Simulation summary

compound; symmetry; theory; density of states at the Fermi level [per eV per atom]
Nb6WIn; No. 200; r²SCAN; 0.63
ErCo3P2; No. 59; r²SCAN; 0.43
TaNiAl; No. 74; r²SCAN; 0.62
LaFe4Si4; No. 87; r²SCAN; 0.66
Y5Sn4; P63/mcm; r²SCAN; 0.55
Zr3Pd4P4; No. 6; r²SCAN; 0.11
Y2NiC4; Ibam; r²SCAN; 0.20
MgRhAu2; No. 139; r²SCAN; 0.71
Ca2MnIr3Ge4; No. 115; r²SCAN; 0.55
Sc3Zn4Ga2; No. 12; r²SCAN; 0.46
Li4Cd; C2/m; r²SCAN; 0.39
Ti4TaPt5; P4/mmm; r²SCAN; 0.56
MnPd4Au4; No. 139; r²SCAN; 0.34
Nb2P; No. 62; r²SCAN; 0.52
Ag2Au8Al3; No. 65; r²SCAN; 0.30
Ni2PdAl2; No. 127; r²SCAN; 0.39
Bi2MgNiO6; No. 14; r2SCAN+U; 0.077
La3MgC; C2/m; r²SCAN; 0.86
Ta2Co3; No. 43; r²SCAN; 0.91
Hf2Mn4Al3C3; No. 15; r²SCAN; 0.39
Mo4ZnGaC2; P-6m2; r²SCAN; 0.46
ZrNi2Al5; I4/mmm; r²SCAN; 0.29
MgPt6In; No. 123; r²SCAN; 0.78
Sr6Rh2Pd; No. 162; r²SCAN; 0.45